Compound & System & Functional & Remark & Result \\
\hline
amorphous SiO2 with 4.1 OH per nm² & C atom (in a molecule with no bond to the surface; bonded to 2 H, O and C; C-O 1.44 Å, C-C 1.51 Å) of intact adsorbed (3-aminopropyl)triethoxysilane, coverage 0.69 per nm² & r2SCAN ΔSCF on r2SCAN+rVV10 geometries & not checked against measurements; one small patch, and a learned potential made the glass; the surface is metastable, as it has a lower form & core-level C 1s binding-energy shift (relative to C bonded to 2 H, O and C in gaseous APTES) 0.12 eV; initial-state part of the C 1s shift (relative to C bonded to 2 H, O and C in gaseous APTES) 0.86 eV; final-state (screening) part of the C 1s shift (relative to C bonded to 2 H, O and C in gaseous APTES) -0.74 eV \\
O-precovered Ru(0001) (0.25 ML, hcp sites, 2×2) & C atom (bonded to H, 2 C and Ru; C-C 1.41 Å, C-Ru 2.25 Å; one of 6 alike) of intact adsorbed (benzene)(1,3-cyclohexadiene)ruthenium, at a coverage of 0.99/nm² & PBEsol ΔSCF on r2SCAN+rVV10 geometries & not checked against measurements & core-level C 1s binding-energy shift (relative to C bonded to H, 2 C and Ru in gaseous Ru(C6H6)(chd), 1.41, 1.42 and 2.24 Å from its heavy neighbours, after adding the adsorbate-free surface's work function) -0.06 eV \\